RPBE//rev-vdW-DF2 run on hydrogen abstraction from HCOOH* by acac*, yielding HCOO* and Hacac*, on Rh(100), Hacac: acetylacetone (enol), acac: acetylacetonate (remark: not checked against measurements) finished: energy change of the surface reaction, each species adsorbed on its own = -0.49 eV
r2SCAN+rVV10//rev-vdW-DF2 run on F atom transfer from adsorbed AlF₂ to the Al-terminated NiAl(100) surface, leaving AlF* (remark: this method puts whole depositions too far uphill) finished: energy change of the surface reaction, each species adsorbed on its own = -0.34 eV